First-principles data

crystal, symmetry, system, method, remark, ΔEf [eV per atom]
tetragonal Fe3Mn, "P4/mmm, No. 123", -, PBE, -, 0.0
orthorhombic Cs4S3Si3, "Fmm2, No. 42", -, PET-OMat-S (machine-learned potential), -, -0.5
tetragonal Cu2GeO4, "I-42m, No. 121", -, r²SCAN+rVV10, doubtful: it includes the strain energy of another functional's geometry, -1.1
trigonal C2Hf2NNb, "P3m1, No. 156", -, revPBE, -, -1.0
monoclinic LaLuO6Y2, "Cm, No. 8", -, MACE-MPA-0 (machine-learned potential), -, -3.6
cubic LiO4V2, "Fd-3m, No. 227", started as Imma, vdW-DF, -, -2.6
tetragonal BaLuMn2O5, "P4/nmm, No. 129", -, PBE+U, -, -2.8
In2GaAlO6, P-6m2, -, SevenNet-0 (machine-learned potential), -, -2.0
orthorhombic HfSi8Ti3, "Amm2, No. 38", -, optB88-vdW, doubtful: it includes the strain energy of another functional's geometry, -0.4
triclinic NbO4Y, "P-1, No. 2", -, PBE, doubtful: it includes the strain energy of another functional's geometry, -3.1
orthorhombic Mo3NbTaW, "Cmm2, No. 35", -, r²SCAN, -, -0.1
WIrCoAl, P4mm, -, PBE, -, -0.4